Simulation summary

Calculations on CaMgC₆P (No. 156) (wavelength: 633, thickness: 10) with r²SCAN, for the best-conducting or the mean polarisation yield an energy of the lowest plasmon for the best-conducting or the mean polarisation of 1.90 eV.
Calculations on LiMgPt₂Sb₂ (No. 160) with r²SCAN, for the best-conducting or the mean polarisation yield an energy of the lowest plasmon for the best-conducting or the mean polarisation of 15.29 eV.
With r²SCAN, for the best-conducting or the mean polarisation, we obtain for TaCoP (Pnma) (wavelength: 633, thickness: 10) (remark: above a zero of ε1 at 0.37 eV that is too damped to count) an energy of the lowest plasmon for the best-conducting or the mean polarisation of 23.46 eV.
Calculations on SrInAl (Pnma) (wavelength: 300, thickness: 10) with PBE, for the best-conducting or the mean polarisation yield an energy of the lowest plasmon for the best-conducting or the mean polarisation of 10.90 eV.